formula & space group & case & theory & remark & electron effective mass [m_0] \\
\hline
monoclinic AgAlSiS₄ & C2, No. 5 & - & rSCAN & doubtful & 0.40 \\
monoclinic C₃ClN & P2₁/m, No. 11 & - & rev-vdW-DF2 & - & 1.15 \\
tetragonal Ba₄Zr₃O₁₀ & I4/mmm, No. 139 & at p = 12 GPa & DFT (PBEsol) & - & 0.48 \\
cubic La₃Ag₃Bi₄ & I4̄3d, No. 220 & - & DFT (PBEsol) & - & 0.29 \\
MgCd3Zn2Te6 & Cm & - & r2SCAN meta-GGA & - & 0.12 \\
orthorhombic ordered Ta₀.₂₅Nb₀.₇₅O₂F & Pmm2, No. 25 & - & DFT (PBEsol) & doubtful & 0.63 \\
hexagonal BN & - & -2.4% [11̄00] uniaxial strain & rev-vdW-DF2 & - & 0.52 \\
La2ZnPtO6 & P21/c & - & vdW-DF-cx & doubtful & 1.34 \\
monoclinic C₂As₂O₆S₂ & C2/c, No. 15 & at p = 6 GPa & HSE06+D3(BJ) & doubtful & 1.24 \\
CSe2 & P42/mnm & - & HSE06+D3 & doubtful: it relaxed to a cell whose proportions differ from the given one's by over 8% & 1.22 \\
NaAs3O4I2 & Amm2 & at 4 GPa & DFT (PBEsol) & - & 0.28 \\
triclinic C₁₀H₁₀Cl₂HgN₆O₂ & P1̄, No. 2 & - & rVV10 & doubtful & 4.64 \\
trigonal ScAl₃S₄F₄ & P3m1, No. 156 & cell parameters taken from Al₃GaS₄F₄ & r²SCAN+rVV10 & doubtful & 1.03 \\
triclinic ZnGaAlSe₃Te & P1, No. 1 & - & N12 & - & 0.17 \\
monoclinic C₆H₂Cl₂O₄ & P2₁/c, No. 14 & at p = 6 GPa & rVV10 & - & 2.48 \\
cubic LiNbOsSn & F4̄3m, No. 216 & - & MS0 & - & 0.39 \\
rhombohedral As₂S₂Se & R3̄m, No. 166 & biaxial ε_∥ = -0.75%, (0001) plane & DFT-LDA & - & 0.17 \\
tetragonal ordered GeS₀.₄Se₀.₂Te₀.₄ & I4mm, No. 107 & - & LAK & - & 0.23 \\
tetragonal CsMg₄SbAs₂ & P4/mmm, No. 123 & biaxial ε_∥ = +1%, (100) plane & DFT (PBEsol) & - & 0.18 \\
orthorhombic Y₄S₃O₄ & Amm2, No. 38 & - & DFT (PBEsol) & - & 0.33 \\
orthorhombic Ca₂CdPSb & Cmc2₁, No. 36 & -1% [100] uniaxial strain & r2SCAN meta-GGA & doubtful & 0.32 \\
trigonal Mg₂Hg₃ZnS₆ & P3m1, No. 156 & - & DFT (PBEsol) & - & 0.09 \\
orthorhombic BaGa₄O₇ & Pmn2₁, No. 31 & - & r2SCAN meta-GGA & - & 0.35 \\
Tl3MnCl5 & I4/mcm & - & HISS & doubtful & 0.84 \\